DFT results

formula	symmetry	case	method	remark	result
BaCu2S2	I4/mmm, no. 139	-	DFT-r2SCAN	-	theoretical density 5.71 g/cm³; formation energy with respect to competing phases 12 meV per atom; cohesive energy 4.26 eV per atom
MgZn4O5	P3m1	-	r2SCAN, averaged at 300 K, over all directions	-	mean hole effective mass mh* 2.18 m_0
Ga2AlTe3	C2/m, no. 12	-	DFT-HSE06	-	calculated energy band gap 2.0 eV
BaCuSeF	P4/nmm	-	a search for surface states (r2SCAN)	may differ on a face or cut of like energy	calculated band gap narrowing due to unoccupied surface states 0.00 eV; calculated energy by which filled surface states extend into the bandgap 0.22 eV; calculated combined extension of occupied and unoccupied surface states into the gap 0.22 eV
SrSiF6	R-3m, no. 166	-	r2SCAN+U	-	atomic volume 12 A^3/atom
Lu6ZnIn5O18	Cm, no. 8	-	r2SCANh	-	calculated Eg^dir 0.96 eV; theoretical density 8.28 g/cm³; formation energy with respect to competing phases 60 meV per atom
(010) TiTa6Mo5 surface	Cmmm, no. 65	slab: large	RPBE	-	DFT (RPBE) adsorption energy for H* -0.88 eV
La4Pt3Ga	Pmm2, no. 25	-	DFT-r2SCAN	-	theoretical density 9.67 g/cm³; formation energy with respect to competing phases 27 meV per atom; cohesive energy 5.55 eV per atom; density of states at the Fermi energy 0.74 per eV per atom
Bi2CdTiO6	R3, no. 146	-	DFT-r2SCAN	-	ΔEf -1.9 eV per atom
A15 Nb3Ir	-	-	r2SCAN+rVV10	-	ΔEf -0.5 eV per atom
AlS	R3m, no. 160	anion: S	DFT-r2SCAN	-	reaction energy for hydrolysis to H2S -2.06 eV per H₂O
(110) FeSiO3 surface	C2/c, no. 15	-	r2SCAN+U	with the H2O split	H2O adsorption energy at a metal or metalloid cation site -1.10 eV; adsorption energy difference (H2O minus NH3) at a metal or metalloid cation site -0.11 eV
Ni3RhSi4	Pm	-	DFT-r2SCAN	-	shear modulus G 85 GPa; Young's modulus (Y) 221 GPa
(001) TbSeBr surface	Pmmn, no. 59	-	band alignment in G0W0 (on r2SCAN's bands)	4f levels left out	G0W0 ionization potential of the most stable surface 7.76 eV; depth of the G0W0 quasiparticle conduction band edge below the vacuum level 3.72 eV
CdBe4Te5	I-4m2	-	r2SCAN with spin-orbit coupling	-	spin splitting at the top of the valence band with the r2SCAN meta-GGA 0.000 meV; r2SCAN k-linear spin-splitting coefficient at the VBM 0.12 eV Å; proportion of Rashba-type spin texture at the VB edge calculated with r²SCAN 0.00 %; r²SCAN spin-splitting energy ΔE at the CBM 0.000 meV; linear spin-splitting coefficient at the conduction band minimum (r2SCAN) 0.04 eV Å
AlSiCN	P3m1, no. 156	-	the study of doping limits (r2SCAN, against HSE06's band edges)	-	n-type doping limit below the CBM 0.73 eV; p-type doping limit above the VBM 0.71 eV
β-MgPd3	Pm-3m, no. 221	neutral Pd vacancy	r2SCAN with the RPA's correction	-	RPA-corrected E_f(V_Pd) 1.53 eV
ZrV2O7	Pa-3, no. 205	-	DFT-HSE06	-	atomic volume 18 A^3/atom
Y2ZrO5	P21/c, no. 14	-	DFT-r2SCAN	-	bulk modulus B0 162 GPa
CaPd2Si	Pnma, no. 62	-	DFT-r2SCAN	-	net magnetization 0.0 μ_B/atom
(331) LuAg2Cd surface	Fm-3m, no. 225	-	DFT-r2SCAN	-	surface energy 1.2 J m⁻²
Ho2SiI2	R-3m, no. 166	-	r2SCAN+rVV10	4f levels left out	calculated energy band gap 0.2 eV
(010) Li4Ni3Mn3W2O16 surface	Cm, no. 8	on: anion	r2SCAN+U	-	E_ads(H) on an anion -1.42 eV
Sc3AlO6	Ia-3	-	DFT-HSE06	-	calculated Eg^dir 4.80 eV
Fe3Rh2Ga3	R3m, no. 160	-	DFT-r2SCAN	the magnetic order is undecided	net magnetization 0.0 μ_B/atom
Y3InO6	R-3	-	DFT-HSE06	-	atomic volume 14 A^3/atom
FeNi5	C2/m	(20-1) surface	DFT-r2SCAN	-	surface energy 2.2 J m⁻²
MgAl2GeN4	Pmn21, no. 31	-	DFT-r2SCAN	-	EST (hole) 0.235 eV; STH level depth 0.88 eV
SrCoO2	Cmcm	-	DFT-r2SCAN	-	ΔEf -2.1 eV per atom
(131) FeCo5 surface	Cmmm, no. 65	-	PET-MAD	-	MLIP molecular adsorption energy of H2O (MLIP-relaxed structures) -0.77 eV
(113) TiCo4Be3 surface	P4/mmm, no. 123	without spin polarization	DFT-r2SCAN	-	E_vac − EF 4.3 eV
C15 CsBi2	-	-	r2SCAN+rVV10	-	atomic volume 38 A^3/atom